Computed values

1. IGZO (InGaZnO₄) in #10, Li_Zn–Si_Ga, ordered-cation model, N↑ − N↓ equivalent to 1 μB at q = +1 and 0 μB at q = 0: DD-r2SCAN (remark: such values missed their lab check) vertical emission energy for radiative capture of an electron by the defect in charge state +1 1.47 eV, optical ionization energy (vertical) for hole detrapping from charge +1 2.62 eV
2. α-aluminum oxide, Nb_Al center, total magnetization (μB): 2 for q = 0, 3 for q = -1: HISS (remark: such values missed their lab check) vertical emission energy for radiative capture of an electron by the defect in charge state 0 1.46 eV, vertical photoionization energy for electron emission from charge state -1 3.76 eV, vertical emission energy for radiative hole capture at charge state -1 5.68 eV, optical ionization energy (vertical) for hole detrapping from charge 0 7.98 eV